Simulation summary

An In atom (neighbours O at 2.07, 2.07, 2.08 and 2.10 Å; nearest metal Zn at 3.09 Å; 2.3 Å from the defect) at an O vacancy holding one H (charge 0; as H on metal; the missing O was bonded to 3 In and 1 Ga; nearest metals In at 1.9 Å, Zn at 2.1 Å, In at 2.3 Å, Ga at 3.0 Å and Ga at 3.5 Å) in amorphous InGaZnO4 of low density (5.53 g/cm³) was studied in LAK on r2SCAN geometries (remark: not checked against measurements; a learned potential made the glass; the isotropic part lacks core polarization; this form is never the stable one in HSE06), where its isotropic hyperfine parameter a for In-115 equals 400 MHz, its ¹¹⁵In A-tensor principal value (smallest by absolute value) equals 390 MHz, its ¹¹⁵In A-tensor principal value (middle by absolute value) equals 393 MHz and its A_max(¹¹⁵In) (hyperfine principal value of largest magnitude) equals 417 MHz.